Calculated properties

GaPt₈ [I4/mmm] by DFT (PBEsol) -> ΔEf -0.2 eV per atom
NbAgSe₃ [Cmcm] by DFT (r2SCAN) -> DOS near EF (about ±0.2 eV) 0.070 states/eV per atom